First-principles data

yttrium monoaluminate (YAlO3) (I4/mcm, no. 140) by PBE0@PBE -> calculated VBM–CBM gap 6.26 eV